transition-state theory on r2SCAN+rVV10 gives the reaction O-[C5H13O2Si]* + MoOCl4 → O-MoCl4(O[C5H13O2Si])* at a full inhibitor layer of trimethoxy(propyl)silane (bound by Si(nPr)(OMe)3 + H* → SiC5H13O2* + CH4O; 2.8 per nm²), less one molecule per cell, on amorphous SiO2 with 4.1 OH/nm² (1.45 nm² cell, gas at 10 Pa) (remark: not checked against measurements; an unconfirmed saddle; one patch of a glass that a learned potential made; the product can fall back, so it assumes a further step that takes 1 s; the slab has a lower form; with estimated vibrations) a log10 of the net rate per site in s⁻¹ at 250 °C, ignoring competing reactions of -15.8, a log10 of the net rate per site in s⁻¹ at 400 °C, ignoring competing reactions of -14.0 and a log10 of the net rate per site in s⁻¹ at 550 °C, ignoring competing reactions of -14.0.